Calculated properties

formula  case  functional  remark  result
the gas-phase reaction Al(CH3CH(CH2)CH3)2(Me-amd) → Al(CH3NC(CH2)NCH3)(CH3CH(CH2)CH3) + CH3CH(CH3)CH3  Me-amd: N,N'-dimethylacetamidinate  optB88-vdW//PBE0-D3(BJ)  the same calculation in ωB97M-V missed its lab check on main-group barriers  activation enthalpy of an individual reaction step at 298 K 232.2 kJ mol⁻¹
H + TiF4 → HF + TiF3 (abstraction, gas phase)  -  PBE0-D3(BJ)//ωB97X-D3(BJ)  the same calculation in ωB97M-V missed its lab check on activation energies  activation enthalpy ΔH‡ at 298 K for the doublet pathway from isolated reactants 72.6 kJ mol⁻¹
the gas-phase reaction ZrCp(NMe2)3 + H2O → ZrCp(NMe2)2(OH) + HNMe2  -  ωB97M(2)//PBE0-D3(BJ)  not checked against measurements; the reactants first form a complex; the barrier from the reactants' complex may be much higher  single-step enthalpy barrier at 298 K from separated reactants -9.2 kJ mol⁻¹
gas-phase reaction Rh(EtCp)(chd) → Rh(cyclo[CH2CHCHCHCHCH]) + EtCpH  EtCpH: 1-ethylcyclopentadiene, chd: 1,3-cyclohexadiene  rev-vdW-DF2//PBE0-D3(BJ)  the same calculation in ωB97M-V missed its lab check on main-group barriers; the saddle lies below the separated products  activation enthalpy of an individual reaction step at 298 K 243.7 kJ mol⁻¹